DFT results

GGA-PBE run on KLiSe (space group P4/nmm, No. 129) finished: net moment = 0.00 μB/atom
GGA-PBE run on MnRhP (space group Pnma, No. 62) finished: density = 7.90 g/cm³, energy above competing phases = 41 meV/atom, cohesive energy = 4.97 eV/atom, states at Fermi level = 0.26 per eV per atom
r2SCAN+U run on MnF3 (space group C2/c) finished: density = 3.66 g/cm³, energy above competing phases = -91 meV/atom; vs measured: density = 3.701 g/cm³ (monoclinic, VF3 type, powder, 291 K, X-ray diffraction)
r²SCAN run on Fe3Co2 (space group R-3m, No. 166) finished: energy of formation = -0.19 eV/atom
r²SCAN run on LaCdSbO (space group P4/nmm) finished: net moment = 0.00 μB/atom
GGA-PBE run on YPtIn (space group Pnma) finished: density = 9.95 g/cm³, energy above competing phases = 29 meV/atom, cohesive energy = 4.99 eV/atom, states at Fermi level = 0.52 per eV per atom
r2SCAN+U run on LiMn5O6 (space group P-1) finished: largest atomic moment = 4.11 μB, magnetisation = 0.00 T, size of the spin polarisation at Fermi level = 0.0 %, lead of parallel spins over the best other order = -41 meV per magnetic atom
GW (G0W0@r2SCAN) run on RbCl (space group Pm-3m, No. 221) finished: theoretical band gap = 8.32 eV; vs measured: RbCl (rocksalt, Fm-3m): band gap = 8.2 eV (80 K, direct, Γ15(3/2)-Γ1 interband threshold, optical absorption)